Calculated properties

When In₅As₃Sb₂ (R3m) is calculated with DFT-PBEsol, the elastic constant C44 is 20.36 GPa, the Poisson's ratio (Hill average) is 0.304, the Vickers hardness (empirical estimate) is 3.345 GPa, the longitudinal speed of sound in a polycrystal is 3.739 km/s, the transverse speed of sound in a polycrystal is 1.983 km/s and the elastic Debye temperature is 210.7 K.
When CsRbHCl (R3m) is calculated with DFT-PBEsol (remark: doubtful), the hole mass (harmonic mean over directions) is 5.083 m_e.
When MnTa₂Ti (P4/mmm) is calculated with DFT-r2SCAN, the volume is 15.8 Å³/atom.
We ran DFT (LDA) on AlNiSc (P6̄2m) and found that its density of states within about 0.2 eV of the Fermi level is 0.810 states/eV per atom.
When GeH (R-3m) is calculated with SevenNet-l3i5+D3(BJ) (machine-learned potential), the volume is 15.4 Å³/atom.
When Al₂PdCuTi₂ (C2/m) (on the lattice of Zr2CuPdAl2) is calculated with DFT-PBEsol, the lowest optical phonon at the zone centre (negative if imaginary) is 68.20 cm⁻¹.
We ran r2SCAN+SOC on Zr4PdZn (Cmmm) and found that its volume is 20.3 Å³/atom.
When Al₅Cu₂Ru₃ (P2/m) is calculated with DFT-HSE06, the volume is 13.1 Å³/atom.
We ran DFT-HSE06 on FeO₂ (iron dioxide) (P4₂nm) (-0.8% uniaxial strain along [100]) and found that its calculated band gap is 1.29 eV.
We ran DFT-PBEsol on Zn₄Cd₂S₅Se (R3m) and found that its calculated smallest direct gap is 1.221 eV.
We ran PET-MAD-S 1.6 (machine-learned potential) on Sr₃AsFBr₂ (P4/mmm) and found that its shear modulus (Hill average) is 21.07 GPa, its Young's modulus (Hill average) is 51.89 GPa, its elastic constant C11 is 83.45 GPa, its elastic constant C12 is 10.54 GPa, its elastic constant C13 is 7.22 GPa and its elastic constant C33 is 73.88 GPa.
When PbCrS₂ (R3̄m) is calculated with DFT-PBEsol, the magnetic moment is 0.70 μB/atom.